{"formula": "adsorbed CH₃Br on Mo(111)", "xc": "optB88-vdW//rev-vdW-DF2", "remark": "the same calculation in rev-vdW-DF2 missed its lab check on binding energies", "ΔG of adsorption at 200 °C and a pressure of 10 Pa, harmonic adsorbate model [eV]": 0.32, "ΔG of adsorption at 300 °C and a pressure of 10 Pa, harmonic adsorbate model [eV]": 0.53, "ΔG of adsorption at 400 °C and a pressure of 10 Pa, harmonic adsorbate model [eV]": 0.74}